Computed values

Calculations on gaseous Ti(NEt2)4 (name: tetrakis(diethylamido)titanium) with ωB97M-V//ωB97X-D3(BJ) yield a proportion of Ti 3d character in the extra electron's orbital in the optimised anion structure of 91 % and a root-mean-square radius of the excess electron's orbital at the optimized anion geometry of 1.2 Å.